Crystal, Symmetry, Case, Theory, Result
A15 Ti₃Au, -, "point defect Ni_Ti, 1/24 substitution", rMS-RPBEl, DOS within ~0.4 eV of EF 1.000 states/eV per atom
Ta2Mn7FeCd2, Pm, -, r²SCAN, DOS within ~0.4 eV of EF 0.942 states/eV per atom; spin polarization near EF -5.40 %; maximum local spin moment 2.202 μB
TaNi5, F-43m, "Cu substituting for Ni (16-fold site), 1 in 20", vdW-DF3-opt2, DOS within ~0.4 eV of EF 0.794 states/eV per atom
TaSn₃S₇Se, P3m1, "neutral point defect Se_S (site 7 of 7), 36-atom host supercell", rVV10, DOS within ~0.4 eV of EF 0.234 states/eV per atom